Calculated properties

monoclinic ZrO2, space group P21/c, with Ti substituted on 6.25% of the cation sublattice, Zr30Ti2O64 SQS supercell, one configuration, matched to the polar phase's (111) plane at +3% biaxial strain, own lowest-energy orientation | r2SCAN+rVV10 | Q_Bader(Ti), mean 2.35 e | Q_Bader(Zr), mean 2.68 e | Q_Bader(O), mean -1.33 e